Compound  Functional  Calculated lowest direct band-gap energy E_dir [eV]  expt.
cuprite (dicopper oxide)  hybrid DFT (HSE06)  2.080  band gap = 2.16 eV